| Formula | Space group | Method | Formation energy [eV/atom] | experiment |
|---|---|---|---|---|
| WMoP2I2 | P-6m2 | PBE+D3(BJ) | 0.1 | - |
| α-cristobalite SiO2 | P41212 | DFT-PBE | -2.8 | formation enthalpy -909.5 kJ/mol, or -3.142 eV/atom (α-cristobalite, 298 K) |